{"formula": "gas-phase ion-pair formation e⁻ + SiMe3(O2CH) → SiMe2(O2CH)⁺ + CH3⁻ + e⁻", "xc": "CCSD(T)//ωB97X-D3(BJ)", "remark": "not checked against measurements", "thermochemical reaction threshold ΔE(0 K) [eV]": 9.63}
{"formula": "the gas-phase dissociative electron attachment e⁻ + TiHCl3 → TiHCl2⁻ + Cl", "xc": "ωB97M-V//ωB97X-D3(BJ)", "remark": "not checked against measurements; unsure, as CCSD(T) disagrees", "thermochemical reaction threshold ΔE(0 K) [eV]": 2.10}
{"formula": "the gas-phase dissociative ionization e⁻ + YHCl2 → YCl2⁺ + H + 2 e⁻", "xc": "PBE0-D3(BJ)//ωB97X-D3(BJ)", "remark": "not checked against measurements", "thermochemical reaction threshold ΔE(0 K) [eV]": 9.44}
{"formula": "electron-attachment-induced cleavage of vapor-phase YCl₃(NH₃) into neutral YCl₂(NH₃) and the atomic chlorine anion", "xc": "PBE0-D3(BJ)//ωB97X-D3(BJ)", "remark": "not checked against measurements", "thermochemical reaction threshold ΔE(0 K) [eV]": 2.08}
{"formula": "In(OH)₂⁻ formation by electron attachment to gas-phase InH(OH)₂ with loss of a neutral hydrogen atom", "xc": "ωB97M-V//ωB97X-D3(BJ)", "remark": "not checked against measurements", "thermochemical reaction threshold ΔE(0 K) [eV]": 0.53}
{"formula": "reaction CF₃CH=CHCF₃(g) + e⁻ → CF₃CHCCF₃⁺(g) + H(g) + 2e⁻", "case": "parent molecule: (E)-1,1,1,4,4,4-hexafluoro-2-butene", "xc": "B2GP-PLYP-D3(BJ)//ωB97X-D3(BJ)", "remark": "this method's mean absolute error is over its lab check's limit", "thermochemical reaction threshold ΔE(0 K) [eV]": 14.68}
{"formula": "gas-phase dissociative electron attachment e⁻ + SnCl(NMe2)2 → SnCl(NMe2)⁻ + NMe2", "xc": "ωB97M-V//ωB97X-D3(BJ)", "remark": "not checked against measurements", "thermochemical reaction threshold ΔE(0 K) [eV]": -0.23}
{"formula": "gas-phase dissociative electron attachment e⁻ + SnHMe3 → SnHMe2 + CH3⁻", "xc": "r2SCAN-D4//ωB97X-D3(BJ)", "remark": "not checked against measurements", "thermochemical reaction threshold ΔE(0 K) [eV]": 2.81}
{"formula": "gas-phase dissociative ionization e⁻ + HfF4(NHMe2) → HfF3(NHMe2) + F⁺ + 2 e⁻", "xc": "B2GP-PLYP-D3(BJ)//ωB97X-D3(BJ)", "remark": "not checked against measurements", "thermochemical reaction threshold ΔE(0 K) [eV]": 24.42}
{"formula": "gas-phase dissociative electron attachment e⁻ + GeCp(OH) → Ge(OH)⁻ + Cp", "xc": "CCSD(T)//ωB97X-D3(BJ)", "remark": "not checked against measurements", "thermochemical reaction threshold ΔE(0 K) [eV]": 2.23}
{"formula": "the gas-phase dissociative electron attachment e⁻ + TeF3 → TeF2 + F⁻", "xc": "B2GP-PLYP-D3(BJ)//ωB97X-D3(BJ)", "remark": "not checked against measurements", "thermochemical reaction threshold ΔE(0 K) [eV]": -0.12}
{"formula": "the gas-phase dissociative electron attachment e⁻ + ZrCp2Cl → ZrCpCl⁻ + Cp", "xc": "r2SCAN-D4//ωB97X-D3(BJ)", "remark": "not checked against measurements; a ground state's spin is unsure", "thermochemical reaction threshold ΔE(0 K) [eV]": 3.38}